Crystal & Space group & System & Functional & Remark & E_form [eV per atom] \\
\hline
In2 S1 Te1 & No. 123 & - & DFT-PBEsol & - & -0.3 \\
CsIBr & C2/m & C2/m order with 100% unlike pairs & DFT-HSE06 & - & -1.3 \\
Y3Pt2Hg3 & P-62m & - & DFT-PBEsol & - & -0.9 \\
Co1 Mo5 Nb2 & No. 47 & - & PET-OMat-S (machine-learned potential) & - & 0.0 \\
Mn1 Nb5 Pt4 & No. 123 & - & DFT-HSE06 & - & -0.4 \\
BeTl2GeTe4 & Fmm2 & - & DFT-PBEsol & - & -0.2 \\
Hg1 Mn1 Ni6 & No. 187 & - & PET-OMat-S (machine-learned potential) & - & 0.1 \\
As1 In6 N3 P2 & No. 25 & - & vdW-DF-C09 & doubtful: it includes the strain energy of another functional's geometry & 0.1 \\
Lu2 O5 Sr2 & No. 123 & - & DFT-PBEsol & - & -3.1 \\
As2 Co1 Rh1 & No. 164 & - & DFT-PBEsol & - & -0.4 \\
Al6 Ir1 La1 & No. 123 & - & vdW-DF2 & - & -0.6 \\
Cu1 Mn1 Zr4 & No. 123 & - & SCAN+rVV10 & doubtful: it includes the strain energy of another functional's geometry & 0.0 \\
Cs1 Sn1 Te2 & No. 140 & - & DFT-HSE06 & doubtful: it includes the strain energy of another functional's geometry & -0.6 \\
Cu6 Lu1 Se8 & No. 225 & - & SevenNet-l3i5 (machine-learned potential) & - & -0.2 \\
F6 Hf1 Sr1 & No. 148 & - & PET-MAD-S 1.6 (machine-learned potential) & - & -4.2 \\
C1 Ge1 Si1 & No. 109 & - & DFT-r2SCAN & - & 0.4 \\
Nb2 Se8 Ta1 W1 & No. 25 & - & r2SCAN+D3(BJ) & - & -0.9 \\
TaMoSSe3 & P3m1 & - & BEEF-vdW & doubtful: it includes the strain energy of another functional's geometry & -0.6 \\
Cd1 Hg3 S2 Te2 & No. 160 & - & DFT-r2SCAN & - & -0.2 \\
Ag2 Ba1 Ge1 S1 Se3 & No. 1 & - & SevenNet-l3i5+D3(BJ) (machine-learned potential) & - & -0.8 \\
Ca1 Mg1 Ni4 & No. 216 & - & WC & doubtful: it includes the strain energy of another functional's geometry & -0.2 \\
CaSc2Pt3 & P4/mmm & - & mBEEF & doubtful: it includes the strain energy of another functional's geometry & -1.2 \\
MoPt3 & I4/mmm & - & RPA@PBEsol & doubtful: it includes the strain energy of another functional's geometry & -0.3 \\
Hf1 Mg2 Sb4 Zr1 & No. 10 & - & DFT-HSE06 & doubtful: it includes the strain energy of another functional's geometry & -0.5 \\
HfTaMoS6 & R3 & - & mBEEF & doubtful: it includes the strain energy of another functional's geometry & -1.1 \\
CdSnBi2 & Fm-3m & - & MACE-MPA-0 (machine-learned potential) & - & 0.1 \\
Ge1 Mn6 Zn1 & No. 187 & - & DFT-HSE06 & doubtful: it includes the strain energy of another functional's geometry & 0.7 \\
Fe2 O1 Y1 & No. 74 & - & DFT-PBEsol & doubtful & -0.6 \\
Ag1 Pd2 Sn4 & No. 166 & - & PET-OMat-S (machine-learned potential) & - & -0.3 \\
HfZnGa2 & P4/mmm & - & DFT-PBEsol & - & -0.4 \\
C₇H₆N₄Se & No. 2 & - & HSE06+D3(BJ) & doubtful: it includes the strain energy of another functional's geometry & 0.1 \\
Ga2 Ge1 Pb1 Y3 & No. 8 & - & DFT-PBEsol & - & -0.7 \\